Computed values

Formula	System	Functional	Remark	E_a(from adsorbed state, 250 °C) in the Arrhenius rate law [eV]	log10 of the forward rate constant from the adsorbed state (s⁻¹) at 250 °C	Base-10 logarithm of the reverse rate coefficient in s⁻¹ at 250 °C	Base-10 logarithm of the per-site forward rate in s⁻¹ at 250 °C, assuming no reverse reaction
bare c-TaN(100) (distorted)	reaction HfCl4 → HfCl3* + Cl* at a full inhibitor layer of aniline (bound by aniline → C6H6N* + ½ H2; 3.9 per nm²), less one molecule per cell,, 1.54 nm² slab cell, gas phase at 10 Pa	transition-state theory on rev-vdW-DF2//r2SCAN+rVV10	not checked against measurements; its electronic state is in doubt; the ideal slab's distortion is peculiar to this cell; with estimated vibrations	0.90	4.5	4.1	3.9